r2SCAN run on WC-type HfS (P-6m2) finished: volume = 17.1 Å³ per atom
r2SCAN run on ditantalum boride (Ta2B) (I4/m, #87), (121) slab finished: work function = 4.42 eV
band alignment in G0W0 (on r²SCAN's bands) run on orthorhombic zinc silicon nitride, (100) slab finished: ionisation energy by G0W0 at the most stable face = 7.66 eV
r²SCAN+rVV10 run on Be2TeSe (P-4m2, #115) finished: calculated band gap = 2.21 eV